Simulation summary

Task: estimate the r²SCAN+DMFT on the frontier bands at 600 K, paramagnetic result for LiTiO2 (Fd-3m) (bands: r2scan, kelvin: 600).
Answer: calculated electronic gap of the paramagnetic phase from dynamical mean-field theory applied to the frontier bands 0.0 eV